{"formula": "ZrSnS2Se2", "sg": "Cc", "xc": "DFT (PBEsol)", "mean distance from Se to its 3 nearest neighbours [Å]": 2.710}
{"formula": "ZrTiSe2S2", "sg": "P2_1/m", "case": "(2+2) SL", "xc": "r2SCAN+D3(BJ)", "mean distance from Se to its 3 nearest neighbours [Å]": 2.627, "mean distance from S to its 3 nearest neighbours [Å]": 2.487}
{"formula": "GaBiSe", "sg": "C2/m", "xc": "HSE06+D3", "mean distance from Se to its 3 nearest neighbours [Å]": 2.515}
{"formula": "Rb2Pt3Se2S2", "sg": "Fmm2", "case": "(1+1) SL", "xc": "DFT (r2SCAN)", "mean distance from Se to its 3 nearest neighbours [Å]": 2.477}
{"formula": "In2SeSH2", "sg": "P1", "case": "(1+1) SL", "xc": "HSE06+D3", "mean distance from Se to its 3 nearest neighbours [Å]": 2.620}